DFT results

We ran binary-encounter-Bethe (BEB) theory on Hartree-Fock orbitals with an ωB97M-V threshold on gaseous cyclohexanone (remark: not checked against measurements) and found that its electron kinetic energy at the ionisation cross-section peak (E_peak) is 81 eV.

We ran binary-encounter-Bethe (BEB) theory on Hartree-Fock orbitals with an ωB97M-V threshold on gaseous CF3COMe (name: 1,1,1-trifluoroacetone) (remark: not checked against measurements) and found that its electron kinetic energy at the ionisation cross-section peak (E_peak) is 107 eV.

When gaseous iPr-amd (name: the neutral radical of the N,N'-diisopropylacetamidinato ligand) is calculated with binary-encounter-Bethe (BEB) theory on Hartree-Fock orbitals with an ωB97M-V threshold (remark: not checked against measurements), the electron kinetic energy at the ionisation cross-section peak (E_peak) is 78 eV.

When gaseous GeHCl2 (name: dichlorogermyl radical) is calculated with binary-encounter-Bethe (BEB) theory on Hartree-Fock orbitals with an ωB97M-V threshold (remark: not checked against measurements), the electron kinetic energy at the ionisation cross-section peak (E_peak) is 66 eV.

We ran binary-encounter-Bethe (BEB) theory on Hartree-Fock orbitals with an ωB97M-V threshold on gaseous CH2=CMeCOOMe (name: methyl methacrylate) (remark: not checked against measurements) and found that its electron kinetic energy at the ionisation cross-section peak (E_peak) is 84 eV.

When gaseous COF2 (name: carbonyl fluoride) is calculated with binary-encounter-Bethe (BEB) theory on Hartree-Fock orbitals with an ωB97M-V threshold (remark: not checked against measurements), the electron kinetic energy at the ionisation cross-section peak (E_peak) is 120 eV.

We ran binary-encounter-Bethe (BEB) theory on Hartree-Fock orbitals with an ωB97M-V threshold on gaseous GaFCl2 (name: dichlorofluorogallium) (remark: not checked against measurements) and found that its electron kinetic energy at the ionisation cross-section peak (E_peak) is 84 eV.

When gaseous Si2HCl5 (name: pentachlorodisilane) is calculated with binary-encounter-Bethe (BEB) theory on Hartree-Fock orbitals with an ωB97M-V threshold (remark: not checked against measurements), the electron kinetic energy at the ionisation cross-section peak (E_peak) is 70 eV.

We ran binary-encounter-Bethe (BEB) theory on Hartree-Fock orbitals with an ωB97M-V threshold on gaseous SnCl2 (name: tin dichloride) (remark: not checked against measurements) and found that its electron kinetic energy at the ionisation cross-section peak (E_peak) is 63 eV.

We ran binary-encounter-Bethe (BEB) theory on Hartree-Fock orbitals with an ωB97M-V threshold on gaseous SiHCl2 (name: dichlorosilyl radical) (remark: not checked against measurements) and found that its electron kinetic energy at the ionisation cross-section peak (E_peak) is 67 eV.